Simulation summary

formula & case & functional & nearest-neighbour H–Se distance, charge state +1 [Å] & nearest-neighbour H–As distance, charge state -1 [Å] \\
\hline
monoclinic As$_2$Se$_3$ & H$_{\mathrm{i}}$ center & r²SCAN+rVV10 & 1.52 & 1.56 \\